Simulation summary

## monoclinic Ti<sub>4</sub>ZrN(001) slab in C2/c, Zr-terminated, with Ti beneath and, on the other side, Ti-terminated, with Ti and N beneath
r2SCAN results
avg. surface energy γ<sub>s</sub>: 2.36 J m⁻²
directionally averaged mean tensile surface stress f: 1.8 N/m

## B20 CoSi(111) slab, Co-terminated, with 3 Si beneath and, on the other side, Si-terminated, with 3 Co beneath
r2SCAN results
avg. surface energy γ<sub>s</sub>: 2.53 J m⁻²
directionally averaged mean tensile surface stress f: 2.3 N/m

## ZrTi3Cu2 in P4mm, (100) surface, ending in ZrTiCu over Ti2Cu and, on the other side, ending in Ti2Cu over ZrTiCu
r2SCAN results
avg. surface energy γ<sub>s</sub>: 2.20 J m⁻²
directionally averaged mean tensile surface stress f: 2.6 N/m

## MgTi3V5O16 in P1, (100) surface, ending in half a plane of O over O and, on the other side, ending in half a plane of O over O and TiVO
r2SCAN results
avg. surface energy γ<sub>s</sub>: 0.95 J m⁻²
directionally averaged mean tensile surface stress f: 0.6 N/m

## monoclinic La<sub>6</sub>P<sub>2</sub>Te<sub>3</sub>S(100) slab in C2/m, La-terminated, with TeS beneath and, on the other side, La-terminated, with PTe, La, La and PTe beneath
r2SCAN+rVV10 results
avg. surface energy γ<sub>s</sub>: 0.71 J m⁻²
directionally averaged mean tensile surface stress f: 1.0 N/m

## hexagonal Hf<sub>5</sub>Si<sub>3</sub>(10-10) slab in P6<sub>3</sub>/mcm, Hf-terminated, with Hf and Si beneath and, on the other side, HfSi-terminated, with Hf beneath
r2SCAN results
avg. surface energy γ<sub>s</sub>: 2.34 J m⁻²
directionally averaged mean tensile surface stress f: 1.1 N/m

## orthorhombic SnAu<sub>3</sub>Mg<sub>2</sub>La<sub>3</sub>(001) slab in Amm2, Sn-terminated, with 2 La beneath and, on the other side, terminated by 2 Mg, with Au beneath
r2SCAN results
avg. surface energy γ<sub>s</sub>: 0.87 J m⁻²
directionally averaged mean tensile surface stress f: 0.9 N/m

## Cu3Si in Pm-3m, (100) surface, ending in CuSi over 2 Cu and, on the other side, ending in 2 Cu over CuSi
r2SCAN results
avg. surface energy γ<sub>s</sub>: 1.66 J m⁻²
directionally averaged mean tensile surface stress f: 1.4 N/m

## Pt8In2As in P4/mmm, (100) surface, ending in Pt5As over Pt3In2 and, on the other side, ending in Pt3In2 over Pt5As
r2SCAN results
avg. surface energy γ<sub>s</sub>: 1.68 J m⁻²
directionally averaged mean tensile surface stress f: 1.9 N/m

## cubic InCuNiHf(111) slab in F-43m, In-terminated, with Ni beneath and, on the other side, Cu-terminated, with Hf beneath
r2SCAN results
avg. surface energy γ<sub>s</sub>: 1.87 J m⁻²
directionally averaged mean tensile surface stress f: 1.6 N/m

## hexagonal Co<sub>6</sub>HfGe<sub>6</sub>(10-10) slab in P6/mmm, HfCo<sub>2</sub>Ge<sub>2</sub>-terminated, with 2 Ge beneath and, on the other side, terminated by 2 Ge, with 4 Co beneath
r2SCAN results
avg. surface energy γ<sub>s</sub>: 1.79 J m⁻²
directionally averaged mean tensile surface stress f: 1.8 N/m

## CaMg4Au in Pmma, (100) surface, ending in Mg over Mg and Mg and, on the other side, ending in CaMgAu over Mg
r2SCAN results
avg. surface energy γ<sub>s</sub>: 0.89 J m⁻²
directionally averaged mean tensile surface stress f: 0.4 N/m

## MoAl5 in R-3c, (10-11) surface, ending in Al over Al, Al, Al and Mo and, on the other side, ending in Al over Mo
r2SCAN results
avg. surface energy γ<sub>s</sub>: 1.73 J m⁻²
directionally averaged mean tensile surface stress f: 1.4 N/m

## orthorhombic Al<sub>12</sub>FeMn(100) slab in Amm2, Al-terminated, with MnAl<sub>2</sub> beneath and, on the other side, terminated by 2 Al, with Al and FeAl<sub>2</sub> beneath
r2SCAN results
avg. surface energy γ<sub>s</sub>: 1.42 J m⁻²
directionally averaged mean tensile surface stress f: 1.9 N/m

## L12 Pt<sub>3</sub>Sc(100) slab in Pm-3m, ScPt-terminated, with 2 Pt beneath and, on the other side, terminated by 2 Pt, with ScPt beneath
r2SCAN results
avg. surface energy γ<sub>s</sub>: 2.23 J m⁻²
directionally averaged mean tensile surface stress f: 2.0 N/m

## rhombohedral In<sub>4</sub>CdAs<sub>4</sub>Se(01-120) slab in R3m, In4CdAs4Se-terminated, with In4CdAs4Se beneath
r2SCAN+rVV10 results
avg. surface energy γ<sub>s</sub>: 0.65 J m⁻²
directionally averaged mean tensile surface stress f: 0.5 N/m